Computed values

Crystal	Symmetry	Method	Remark	Directionally averaged hole effective mass (harmonic mean) [m_0]
monoclinic NbAlO<sub>4</sub>	P2<sub>1</sub>	DFT-PBE	doubtful	2.731